At the PBEsol+DMFT level, FeCoNi$_3$ in No. 44 shows a maximum dynamically screened moment of a d shell in the paramagnetic state of 2.219 μ_B and a maximum equal-time d-shell moment of 2.579 μ_B.